α-cristobalite SiO2(101) with 4.9 single silanols per nm², reaction O-GaEt2* + O3 → O-GaEt(CH2CH2-OOOH)* (oxidant's insertion; following O-H* + GaEt3 → O-GaEt2* + C2H6; the grafted Ga is bonded to one O and one OH of the surface), 1.63 nm² cell by transition-state theory on HSE06-D3(BJ)//r2SCAN+rVV10 (remark: not checked against measurements; a higher saddle may lie on the way; a lower path may exist; an electron probably moves on adsorption; one determinant describes ozone poorly; the surface has already gained unpaired spins) => log10 of the rate constant of crossing the barrier in s⁻¹ (from the adsorbed state, 100 °C) 0.2, log10 of the rate constant of crossing the barrier in s⁻¹ (from the adsorbed state, 200 °C) 2.6, log10 of the rate constant of crossing the barrier in s⁻¹ (from the adsorbed state, 300 °C) 4.2, log10 of the rate constant of crossing the barrier in s⁻¹ (from the adsorbed state, 400 °C) 5.3